GGA-PBEsol predicts that CdCu2Nd2 in Cmmm, No. 65 has a V/N of 22.0 Å³ per atom.

GGA-PBEsol predicts that AlC2Nb in R-3m, No. 166 has a V/N of 10.3 Å³ per atom.